Within r2SCAN, CaAu2SiS4 [I222] is found to have an onset of strong absorption (10 per μm) of 3.185 eV, a reflectance at 589 nm of 21.25 %, a refractive index at 589 nm of 2.711, an extinction coefficient at 589 nm of 0.003, a refractive index at 193 nm of 2.221 and an extinction coefficient at 193 nm of 1.596.
Ba3ScAlO6 [Cmcm] was studied in HSE06, where its calculated band gap equals 3.14 eV.
Within r2SCAN, a neutral O monovacancy (site 3 of 4) in NaNpCO5 [Pmn21] (32-atom cell) is found to have a net spin moment of the cell of 10 μB and a largest spin moment on one atom of 3.625 μB.
the HfTi2AlN(110) surface [Cmcm] (8.9 Å film) was studied in HSE06, where its work function equals 3.47 eV.
A neutral Ge monovacancy (site 13 of 13) in SnGe13 [R3m] (42-atom cell) was studied in HSE06 (remark: doubtful: the cell isn't fully relaxed), where its calculated gap between filled and empty levels equals 0.000 eV, its net spin moment of the cell equals 0.500 μB and its largest spin moment on one atom equals 0.077 μB.
The (11-20) surface of Hf3C2 [R-3m] (4.9 Å film) was studied in PBEsol, where its surface energy equals 3.08 J/m².
Sn on the Ti site in MgScTiS4 [Imma] (1 in 4) was studied in vdW-DF2, where its density of states within about 0.4 eV of the Fermi level equals 0.345 states/eV per atom, its spin polarisation near the Fermi level equals 60.56 %, its net spin moment of the cell equals 2.32 μB and its largest spin moment on one atom equals 0.879 μB.
A neutral Nb monovacancy in TaNbW6 [P4/mmm] (32-atom cell, from the pure elements) was studied in HSE06 (remark: doubtful: it includes the strain energy of another functional's geometry), where its formation energy equals 5.01 eV.
Within PBEsol, Bi on the Ni site in Cs2Ni3S4 [P63/mmc] (1 in 12) is found to have a substitution energy of 2.22 eV.
Within PBEsol, SrPdRuGe2 [I-4m2] is found to have a volume of 18.8 Å³ per atom.
Within HISS+SOC, a (110)-oriented slab of Hf2ZnIn (about 8 Å thick, with Ga for the outermost In) is found to have a density of states within about 0.2 eV of the Fermi level of 0.718 states/eV per atom.
La on the Y site (site 1 of 2) in YPtAs [P63/mmc] (1 in 12) was studied in PBEsol, where its substitution energy equals -0.17 eV.
A neutral Cs monovacancy (12-fold site) in cesium carbonate [P21/c] (24-atom cell) was studied in HSE06, where its calculated widest gap near the Fermi level equals 4.765 eV, its calculated gap between filled and empty levels equals 0.000 eV and its largest spin moment on one atom equals 0.094 μB.
W on the Mo site in CaMo2O4 [Imma] (1 in 8) was studied in GAM, where its net spin moment of the cell equals 0.000 μB and its largest spin moment on one atom equals 2.237 μB.
the ScPd4Au5(001) surface [P-1] (18.2 Å film) was studied in N12, where its density of states within about 0.2 eV of the Fermi level equals 0.337 states/eV per atom.
the dhcp iron monohydride(11-20) surface (6.5 Å film) was studied in r2SCAN, where its work function equals 3.80 eV.